{"compound": "tetragonal copper gold germanide (CuAuGe)", "space_group": "P4/nmm, No. 129", "method": "r2SCAN", "remark": "metallic, and in good metals electrons carry most of the heat", "K/G": 6.48, "longitudinal sound velocity [km/s]": 3.43, "v_t [km/s]": 1.23, "average sound velocity [km/s]": 1.39, "T_Debye [K]": 165, "minimum lattice thermal conductivity [W/(m·K)]": 0.52}
{"compound": "monoclinic yttrium zinc platinum oxide (Y2ZnPtO6)", "space_group": "P2_1/c, No. 14", "method": "r2SCAN", "K/G": 2.92, "longitudinal sound velocity [km/s]": 5.94, "v_t [km/s]": 2.88, "average sound velocity [km/s]": 3.24, "T_Debye [K]": 426, "minimum lattice thermal conductivity [W/(m·K)]": 1.3}
{"compound": "cubic Mg-Zr-Ni-Rh compound MgZrNiRh", "space_group": "F-43m, No. 216", "method": "r2SCAN", "remark": "metallic, and in good metals electrons carry most of the heat", "K/G": 5.17, "longitudinal sound velocity [km/s]": 4.97, "v_t [km/s]": 1.95, "average sound velocity [km/s]": 2.21, "T_Debye [K]": 263, "minimum lattice thermal conductivity [W/(m·K)]": 0.79}
{"compound": "rhombohedral copper rhodium selenide (CuRhSe2)", "space_group": "R-3m, No. 166", "method": "r2SCAN", "K/G": 4.06, "longitudinal sound velocity [km/s]": 4.32, "v_t [km/s]": 1.86, "average sound velocity [km/s]": 2.10, "T_Debye [K]": 226, "minimum lattice thermal conductivity [W/(m·K)]": 0.59}
{"compound": "cubic Sc3SbTe3", "space_group": "I4_132, No. 214", "method": "r2SCAN+rVV10", "K/G": 1.55, "longitudinal sound velocity [km/s]": 4.14, "v_t [km/s]": 2.44, "average sound velocity [km/s]": 2.70, "T_Debye [K]": 264, "minimum lattice thermal conductivity [W/(m·K)]": 0.54}
{"compound": "monoclinic potassium zirconium tin selenide (K2ZrSnSe4)", "space_group": "P2/m, No. 10", "method": "r2SCAN+rVV10", "K/G": 1.54, "longitudinal sound velocity [km/s]": 4.09, "v_t [km/s]": 2.42, "average sound velocity [km/s]": 2.68, "T_Debye [K]": 263, "minimum lattice thermal conductivity [W/(m·K)]": 0.54}
{"compound": "tau-Ni21B6Sb2", "method": "r2SCAN", "remark": "metallic, and in good metals electrons carry most of the heat", "K/G": 2.95, "longitudinal sound velocity [km/s]": 6.18, "v_t [km/s]": 2.99, "average sound velocity [km/s]": 3.36, "T_Debye [K]": 464, "minimum lattice thermal conductivity [W/(m·K)]": 1.5}
{"compound": "AgCdGaTe3", "space_group": "Cm", "method": "r2SCAN+rVV10", "K/G": 3.07, "longitudinal sound velocity [km/s]": 3.35, "v_t [km/s]": 1.60, "average sound velocity [km/s]": 1.80, "T_Debye [K]": 169, "minimum lattice thermal conductivity [W/(m·K)]": 0.36}
{"compound": "rhombohedral SrB2Se4", "space_group": "R-3, No. 148", "method": "r2SCAN+rVV10", "K/G": 2.90, "longitudinal sound velocity [km/s]": 3.21, "v_t [km/s]": 1.56, "average sound velocity [km/s]": 1.75, "T_Debye [K]": 178, "minimum lattice thermal conductivity [W/(m·K)]": 0.41}
{"compound": "AuTiF6", "space_group": "P-1", "method": "r2SCAN+U+rVV10", "K/G": 2.62, "longitudinal sound velocity [km/s]": 2.92, "v_t [km/s]": 1.47, "average sound velocity [km/s]": 1.65, "T_Debye [K]": 205, "minimum lattice thermal conductivity [W/(m·K)]": 0.57}
{"compound": "tetragonal Mg-Pd-Au compound Mg2Pd9Au", "space_group": "P4/mmm, No. 123", "method": "r2SCAN", "remark": "metallic, and in good metals electrons carry most of the heat", "K/G": 3.34, "longitudinal sound velocity [km/s]": 4.46, "v_t [km/s]": 2.06, "average sound velocity [km/s]": 2.32, "T_Debye [K]": 279, "minimum lattice thermal conductivity [W/(m·K)]": 0.78}
{"compound": "orthorhombic Ca-Mg-Pt-Ga compound CaMgPtGa", "space_group": "Amm2, No. 38", "method": "r2SCAN", "remark": "metallic, and in good metals electrons carry most of the heat", "K/G": 2.17, "longitudinal sound velocity [km/s]": 3.88, "v_t [km/s]": 2.07, "average sound velocity [km/s]": 2.31, "T_Debye [K]": 251, "minimum lattice thermal conductivity [W/(m·K)]": 0.59}
{"compound": "RhGeSbO6", "space_group": "P-31c", "method": "r2SCAN", "K/G": 1.80, "longitudinal sound velocity [km/s]": 7.33, "v_t [km/s]": 4.14, "average sound velocity [km/s]": 4.61, "T_Debye [K]": 627, "minimum lattice thermal conductivity [W/(m·K)]": 1.8}
{"compound": "Sr5B4TeO14", "space_group": "P4/mnc", "method": "r2SCAN", "K/G": 2.03, "longitudinal sound velocity [km/s]": 5.57, "v_t [km/s]": 3.04, "average sound velocity [km/s]": 3.39, "T_Debye [K]": 433, "minimum lattice thermal conductivity [W/(m·K)]": 1.2}
{"compound": "Mg6MnVO8", "space_group": "P4/mmm", "method": "r2SCAN+U", "K/G": 1.42, "longitudinal sound velocity [km/s]": 8.94, "v_t [km/s]": 5.39, "average sound velocity [km/s]": 5.96, "T_Debye [K]": 834, "minimum lattice thermal conductivity [W/(m·K)]": 2.4}
{"compound": "Cu2MgSiTeSe3", "space_group": "Cm", "method": "r2SCAN", "K/G": 2.46, "longitudinal sound velocity [km/s]": 4.44, "v_t [km/s]": 2.28, "average sound velocity [km/s]": 2.55, "T_Debye [K]": 266, "minimum lattice thermal conductivity [W/(m·K)]": 0.61}